[DFT-r2SCAN] AlIr2ReY4CaH24(0001) slab (R3m, no. 160) (remark: may be polar): E_surf = 1.06 J/m2
[r2SCAN+rVV10] BaInSbF (P4/nmm), (102) surface: E_surf = 0.36 J/m2